Compound, Space group, Case, Theory, Result
CaGeN, P4/nmm, uniaxial strain ε = +3% along [001], SCAN, calculated band-gap energy 0.00 eV
ZrNiGe, P4/nmm, -, r2SCAN meta-GGA, e-ph resistivity at 300 K (I ∥ ab) 32.14 μΩ·cm; ρ_ph(300 K) along c 65.99 μΩ·cm; total EPC strength λ 0.233; electron mean free path λ (300 K) 6.435 nm